Simulation summary

According to rev-vdW-DF2, *CH3CHC → *CH2CHC + *H on Al3Ti(110) (Al-terminated) has a length of the breaking C-H bond in the transition state of 1.74 angstrom, a transition-state imaginary-mode wavenumber with immobile slab atoms, sign dropped of 764 cm^-1, a net QTAIM charge on the adsorbate in the transition state of -2.09 e and a change in forward activation energy on including zero-point energy of -0.20 eV.
According to r2SCAN+rVV10, NaCl-type GaN with 4.17% Ca and 4.17% Hf substitution on the cation sublattice (no applied stress, one SQS realization with cell contents Ga44Ca2Hf2N48) has an effective CN of Ga of 5.9, an average length of bonds to Ga of 2.113 angstrom, an effective CN of Hf of 6.0, an average length of bonds to Hf of 2.177 angstrom, an effective CN of Ca of 6.0 and an average length of bonds to Ca of 2.301 angstrom.
At the r2SCAN+rVV10 level, a freestanding anatase (I41/amd) TiO2 (112) slab with 6 cation layers (1 H2O adsorbed on each surface per 29 Å² cell) (remark: not checked against measurements; sensitive to the arrangement of H; the k-mesh can miss a band edge) shows an ionization energy averaged over both surfaces of 7.32 eV, a mean electron affinity of the two faces of 4.63 eV and a calculated bandgap (counting any surface states) of 2.69 eV.
At the DFT (PBEsol) level, interstitial Ni in Ni5Al3 in Cmmm (with the a axis shorter than b) (remark: the same calculation in r2SCAN missed its lab check on diffusion in compounds) shows an energy barrier for migration in the a direction, Em of 0.51 eV, a total activation enthalpy of diffusion along [100], ΔHf + ΔHm, at stoichiometry and 300 °C of 4.20 eV, a migration barrier along the a axis relative to the lowest metastable state on the path of 0.18 eV, a migration energy Em (∥ b) of 0.45 eV, a total diffusion barrier along the b axis including defect formation, at stoichiometry and 300 °C of 4.14 eV and an Em along c of 0.45 eV.
At the DFT-LDA level, wurtzite AlN doped with 8.33% In on the cation sites, with the dopants aligned in continuous columns along the c axis (no applied stress or strain, Al44In4N48 cell, mono-domain) (remark: not checked against measurements) shows a C11 of 377 GPa, a C12 of 141 GPa, a C13 of 110 GPa, a C33 of 366 GPa and a C44 of 107 GPa.
According to LC-ωPBE-D3(BJ)/SMD//B3LYP-D4, the aqueous cleavage of the Si-N bond of Si(NHSiH3)3-NH2 (a cluster model of silicon nitride) by two HF (3 further explicit waters, etchant at 1 mol/L, its parts already together, associative path) (remark: this method missed its lab check) has a free energy of the pre-reaction complex with respect to the isolated reactants at 25 °C of -13.8 kJ/mol, a free energy of the Si–F bond-forming transition state TS1 relative to the isolated reactants at 25 °C of 18.5 kJ/mol, a ΔG of the adduct intermediate with respect to the separate reactants at 25 °C of -32.3 kJ/mol, a Gibbs free energy of TS2 (Si–N bond cleavage) relative to the separated reactants at 25 °C of -10.4 kJ/mol and a ΔG(separated reactants → product complex) at 25 °C of -84.3 kJ/mol.
At the rev-vdW-DF2 level, atomic O adsorbed on θ-TaN(0001), with a full layer of NH in the places of the next N (adsorbate surface density 1.12 × 10¹⁸ m⁻²) (remark: not checked against measurements; an idealized termination; a bond of the surface opens) shows a ΔE_ads (negative means binding) of -5.20 eV and an adsorption energy referenced to half a gas-phase O2 molecule of -2.12 eV.
According to HSE06 (partly with r2SCAN force constants) + T-matrix, As at an interstitial site (As_{i}) in diamond cubic elemental silicon in Fd-3m (defect charge of +1) (remark: not checked against measurements; from a small supercell, whose images affect the defect strongly) has a frequency of resonant phonon scattering of 2.3 THz.
At the scalar-relativistic Hartree-Fock level, the Ta–Tl pair (neutral atoms, isolated) (pair energy minus the sum of the isolated-atom energies, lowest state found) (remark: not checked against measurements) shows an energy relative to the separated atoms at R = 0.45 Å of 7795.8 eV, an energy relative to the separated atoms at R = 0.5 Å of 5450.1 eV, an energy relative to the separated atoms at R = 0.6 Å of 2788.8 eV, an energy relative to the separated atoms at R = 0.7 Å of 1546.2 eV, an energy relative to the separated atoms at R = 0.8 Å of 897.7 eV and an energy relative to the separated atoms at R = 0.9 Å of 540.3 eV.
According to rev-vdW-DF2, SiI3N(C(CH3)(NCH3))(CH3) adsorbed on Ni/Si-terminated NiSi(111) (remark: a lower, chelated state may have been missed; some starts fell apart, so it may be short-lived) has a ΔZPE_ads of -0.01 eV, a net Bader charge of the adsorbate of -1.15 e, a ΔΦ (after minus before adsorption) at one adsorbate per 1.54 nm² of -0.50 eV and a highest harmonic vibrational frequency of the adsorbate of 3025 cm^-1.
At the PBE0-D3(BJ)//ωB97X-D3(BJ) level, WF(NH2) → W(NH2) + F (gas phase) (remark: not checked against measurements; a ground state's spin is unsure) shows a bond dissociation energy at 0 K of 5.96 eV.
At the PBEsol on HSE06 geometries level, the mean line of the regular Si atoms inside the Si0.5Ge0.5 in a stack of HfO2/SiO2 on Si0.5Ge0.5(001) strained to Si (remark: one small model of the interface; the alloy is an ordered stand-in; the frozen core made Si's shifts 12% too large in test molecules) shows a SD of the initial-state Si 2p CLS over atomic sites of 0.07 eV.